First-principles data

With LAK on r2SCAN geometries, we obtain for an O atom (bonded to 1 In, 1 Ga and 2 Zn; 2.68 Å from the defect) at interstitial H (charge -1; as a hydroxyl; nearest metals In at 2.5 Å, Ga at 2.6 Å, In at 2.8 Å, In at 2.8 Å and Zn at 2.9 Å) in amorphous InGaZnO₄ with a low mass density of 5.53 g cm⁻³ (remark: such values missed their lab check; a learned potential made the glass; it may ionize in a larger cell; metals trap two of the electrons, and in HSE06 such forms are almost never as stable as charge +1) a ¹⁷O quadrupole coupling C_Q (eQV_zz/h) of 2.04 MHz.